Calculated properties

| formula | space group | case | functional | remark | result |
|---|---|---|---|---|---|
| m-ZrO₂ | - | Ni substituting for Zr (Ni(Zr)), total magnetic moment 1 μB for q = -1 and 2 μB for q = -2 | HISS + one-dimensional multiphonon theory with HSE06 coupling | the host also self-traps holes; near or past the s-wave limit, so it only shows fast capture; depends on where the coupling is taken; such values missed their lab check badly, and real capture can be far faster | direct multiphonon hole capture cross-section at 300 K, charge state -2 1.3e-14 cm² |
| SiO2 on Si(110) | - | Si atom (bonded to 3 Si at 2.35 to 2.42 Å; 2.1 Å from the defect's centre; 8.8 Å into the Si from the interface) at a Si vacancy (charge -2; 8.6 Å into the Si from the interface) in a stack | HSE06 ΔSCF | atoms' shifts narrowly missed their lab check; one small model of the interface; the frozen core made Si's shifts 12% too large in test molecules | ΔEB(Si 2p) relative to the same atom in the defect-free system -0.97 eV |
| a-InGaZnO (In:Ga:Zn = 1:2:1) | - | O atom (bonded to 2 In, 1 Ga and 1 Zn at 1.94 to 2.22 Å), sample 8, generated by quenching, no defect introduced | HSE06 on r2SCAN geometries | such values missed their lab check; a learned potential made the glass | ¹⁷O quadrupole coupling C_Q (eQV_zz/h) -2.16 MHz |
| aqueous cleavage of the Si-O bond of Si(SiH3)3-OH (a cluster model of silicon) by F⁻ | - | 3 additional explicit water molecules, 1 M etchant, associative mechanism | LC-ωPBE-D3(BJ)/SMD//B3LYP-D4 | this method missed its lab check; in ωB97M-V/SMD it lies below a neighboring minimum, so is no barrier from that side | Gibbs energy change from the separated reactants to transition state 2 (Si–O bond scission accompanied by 2 hydrogen transfers) at 25 °C 88.2 kJ mol⁻¹ |
| ZnTe | - | Si substituting for Zn (Si(Zn)), neutral, off-site Si, vacancy–interstitial-like, defect concentration 1×10²⁰ cm⁻³ | HSE06 (partly with r2SCAN force constants) + T-matrix and Boltzmann transport | the same calculation in r2SCAN missed its lab check | phonon thermal conductivity at 200 K 13.1 W/(m K); phonon thermal conductivity at 400 K 7.76 W/(m K); phonon thermal conductivity at 600 K 5.40 W/(m K) |
| bare GaN(10-10) | - | Si atom (in Cl2HSi; bonded to H and 2 Cl, and to N of the surface) of reacted SiHCl3 (split into Cl2HSi (on Ga and N) and Cl (on Ga)), coverage 1.01 per nm² | r2SCAN ΔSCF on r2SCAN+rVV10 geometries | not checked against measurements; other products may be lower | Si 2p3/2 core-level shift relative to Si bonded to H and 3 Cl in gas-phase SiHCl₃ -2.03 eV; ΔEIS(Si 2p3/2) relative to Si bonded to H and 3 Cl in gaseous SiHCl₃ -0.46 eV; final-state effect on the Si 2p3/2 BE shift, referenced to Si bonded to H and 3 Cl in the gas-phase SiHCl₃ molecule -1.57 eV |
| β-Ga2O3 | C2/m | Be on Ga's site next to a vacancy of O, charge -1, at a 6-fold site of Ga and a 3-fold site of O, C1 but nearly Cs symmetry | PBEsol at r2SCAN's lattice | - | mean separation of the defect's beryllium atom from 3 neighbouring oxygen atoms 1.593 Å |
| amorphous In-Zn oxide (In:Zn = 1:2) | - | In atom (bonded to 5 O at 2.02 to 2.27 Å), defect-free, quenched sample 7 | r2SCAN | such values missed their lab check, which had only other elements; a learned potential made the glass | C_Q (e²qQ/h) of ¹¹⁵In 108 MHz; quadrupolar asymmetry parameter ηQ 0.85 |